First-principles data

Compound  Symmetry  Case  Theory  Remark  Result
W2IrCo  P4/mmm  -  LDA  doubtful: it includes the strain energy of another functional's geometry  ΔEf -0.13 eV atom⁻¹
Cu3Ag3Sn2  Pmm2  1 + 1 superlattice  r2SCAN+D3(BJ)-ATM  -  average DOS within approximately ±0.4 eV of the Fermi level 0.257 states/eV per atom
ZrTaC2  R-3m  1 + 1 superlattice  rMS-RPBEl  -  average DOS within approximately ±0.4 eV of the Fermi level 0.271 states/eV per atom
ZrMoMgC  P63mc  -  OFR2  -  average DOS within approximately ±0.4 eV of the Fermi level 0.724 states/eV per atom